Simulation summary

| Compound | System | Functional | Remark | E_LUMO − E_vac of the slab (after the step, any gaseous product desorbed) [eV] |
|---|---|---|---|---|
| H-covered Si(111) with one adatom bound to each topmost Si | etch step (*Si)SiBr3 + H2O(g) → *SiH + SiBr3(OH)(g) (H2O breaking the last Si-Si back bond), 1.15 nm² surface cell | HSE06-D3(BJ)//r2SCAN+rVV10 | its k-points omit Γ, so the gap may be too wide | -3.42 |